ordered In$_{1.5}$Al$_{0.5}$S$_{3}$ (Cm)
functional: r2SCAN+D3(BJ)
harmonic mean of the directional hole effective masses: 0.881 mₑ

Ir-Cu-Al compound IrCuAl$_{4}$ (C2/m)
functional: r2SCAN+SOC
enthalpy of formation: -0.42 eV/atom

Ba-Sr-Cu compound Ba$_{2}$Sr$_{2}$Cu (P4/mmm)
functional: PBEsol
volume per atom: 46.9 Å^3/atom

Ni3Sn-type SnMn$_{3}$
functional: PBEsol
lowest Γ-point phonon frequency excluding acoustic modes (imaginary reported as negative): 83.96 cm⁻¹